Ag$_2$Mg (space group #227) by EAM (force field) → shear modulus (Hill average) 27.38 GPa, Young's modulus (Hill average) 73.58 GPa, elastic constant C11 105.9 GPa, elastic constant C12 64.86 GPa, elastic constant C44 33.20 GPa, Poisson's ratio (Hill average) 0.344
NbTa$_2$C$_3$ (space group #139) by PET-OMat-S (machine-learned potential) → shear modulus (Hill average) 175.4 GPa, Young's modulus (Hill average) 441.3 GPa, elastic constant C11 531.1 GPa, elastic constant C12 246.1 GPa, elastic constant C13 141.7 GPa, elastic constant C33 615.4 GPa
TaWC$_2$ (space group #123), with the lattice vectors of NbTaC$_2$ by MACE-MPA-0 (machine-learned potential) → shear modulus (Hill average) 136.6 GPa, Young's modulus (Hill average) 354.6 GPa, elastic constant C11 475.3 GPa, elastic constant C12 242.0 GPa, elastic constant C13 172.4 GPa, elastic constant C33 509.6 GPa
Bi$_2$AlGa (space group #115) by DFT (LDA) (remark: doubtful) → shear modulus (Hill average) 19.93 GPa, Young's modulus (Hill average) 52.19 GPa, elastic constant C11 76.61 GPa, elastic constant C12 23.69 GPa, elastic constant C13 36.34 GPa, elastic constant C33 64.54 GPa